When an O atom (bonded to 4 Zn; 2.85 Å from the defect) at an O vacancy holding one H (charge +1; as H on metal; the missing O was bonded to 1 Ga and 3 Zn; nearest metals Zn at 1.9 Å, Ga at 2.0 Å, Zn at 2.0 Å, Zn at 2.4 Å and Zn at 3.1 Å) in gallium zinc oxide (amorphous, 1 Ga per 5 Zn) is calculated with DFT-r2SCAN (remark: such values missed their lab check; a learned potential made the glass; the sign means little, as η is near 1), the C_Q(¹⁷O) is -3.22 MHz and the EFG asymmetry parameter η is 0.90.
When an O atom (bonded to 1 In and 3 Zn; 3.66 Å from the defect) at interstitial H (charge +1; as a hydroxyl; nearest metals Zn at 2.4 Å, Zn at 2.4 Å, Zn at 2.5 Å, Zn at 2.7 Å and In at 2.7 Å) in a-InGaZnO (In:Ga:Zn = 1:1:4) is calculated with DFT-r2SCAN (remark: such values missed their lab check; a learned potential made the glass), the C_Q(¹⁷O) is -2.11 MHz and the EFG asymmetry parameter η is 0.44.
We ran HSE06 on r2SCAN geometries on an O atom (bonded to 1 Ga and 3 Zn; 3.04 Å from the defect) at an O vacancy holding one H (charge +1; as H on metal; the missing O was bonded to 1 In, 1 Ga and 2 Zn; nearest metals Zn at 1.9 Å, Zn at 2.0 Å, Ga at 2.4 Å, In at 2.4 Å and Zn at 2.9 Å) in a-InGaZnO (In:Ga:Zn = 1:3:6) (remark: such values missed their lab check; a learned potential made the glass) and found that its C_Q(¹⁷O) is 4.07 MHz.
When an O atom (bonded to 4 In at 2.10 to 2.35 Å) in amorphous In-Zn oxide (In:Zn = 2:1) (defect-free, quenched sample 6) is calculated with r2SCAN with semicore states (remark: such values missed their lab check; a learned potential made the glass), the C_Q(¹⁷O) is 3.16 MHz.